DFT results

3C-SiC (F-43m) containing 1.5×10²¹ cm⁻³ of substitutional N_C (3.12% of the C sublattice), periodic charge-neutral doping, pristine r2SCAN lattice constants, SOC not included / LAK on r²SCAN geometries (remark: the same calculation in HSE06 missed its lab check) / computed doping-induced band gap change between the host-like band edges -0.023 eV